At the HSE level, Nb_Zr in monoclinic zirconium oxide (P2₁/c, monoclinic) (charge 0, spin 1/2, about C1 symmetry, nucleus: Nb with 7 O at 2.00 to 2.27 Å, part of the defect and with the most spin) (remark: transition-metal guests' couplings missed their lab check; much of the isotropic part may be the PAW potential's error; the PAW potential put a test molecule's isotropic part far off; the orbital term is left out, and may be large) shows a ⁹³Nb isotropic hyperfine coupling constant of -248 MHz.